{"compound": "RbYSe₄", "space_group": "P4/nbm", "method": "HSE", "calculated band gap [eV]": 1.26}
{"compound": "TlIBr₃", "space_group": "P1̄", "method": "r2SCAN+rVV10", "calculated band gap [eV]": 0.64}